DFT results

SrPd6HgBi4 [P-1] | r2SCAN meta-GGA | compression modulus: 73 GPa
Sr2NiSi [Amm2] | r2SCAN meta-GGA (remark: the magnetic order is undecided) | net magnetization: 0.00 Bohr magnetons per atom
Y2GeTe4 [Fd-3m] | r2SCAN+rVV10 | calculated energy gap: 0.90 eV
Ba8Bi4O17 [Cm] | HSE06 hybrid DFT | calculated min. direct gap: 2.17 eV | calculated Eg (with SOC): 2.13 eV | density: 7.01 g cm⁻³ | decomposition energy ΔEd (compound minus competing phases): 9 meV atom⁻¹
ZnInAlO4 [Cmcm] | r2SCAN+U, scaled to measurement | r2SCAN+U-derived photon energy of Mn(II) emission: 2.48 eV
nickel tellurite [Pnma] | HSE06 hybrid DFT | enthalpy of formation: -1.14 eV per atom
Sb2TeSe2 [R3m] | r2SCAN+rVV10 | lowest formation energy of an AB + BA antisite defect pair: 0.97 eV
Ba3SrCa2W2O12(01-1) surface [P1] | r2SCAN meta-GGA | specific surface energy: 1.05 J m-2
stannite-type silver zinc tin sulfide | r2SCAN+rVV10 | surface energy γ of the (001) face with its energetically favored termination: 0.508 J m-2
HgS2O7 [P21/c] | r2SCAN meta-GGA | compression modulus: 22 GPa
LiVSiO4 [Cmcm] | r2SCAN+U | calculated min. direct gap: 1.73 eV
ScZr11 [P6/mmm] | r2SCAN meta-GGA | net magnetization: 0.00 Bohr magnetons per atom
Mn4N3(100) surface [I4/mmm] | r2SCAN meta-GGA | vacuum work function: 3.51 eV
Zr4BN3 [Pm-3m] | DFT (PBEsol) | density: 7.04 g cm⁻³ | decomposition energy ΔEd (compound minus competing phases): 53 meV atom⁻¹ | electronic density of states at the Fermi level N(EF): 0.32 per eV per atom
anosovite-type tantalum(V) nitride, Si in an interstitial position | the study of a defect (r2SCAN, against HSE06's band edges) | E_form (mid-gap Fermi level, growth conditions favoring the defect): 0.16 eV | midgap interstitial formation energy E_form relative to the elemental phase: -1.47 eV
Y2OsC2(010) surface [Pnma] | r2SCAN meta-GGA | vacuum work function: 3.45 eV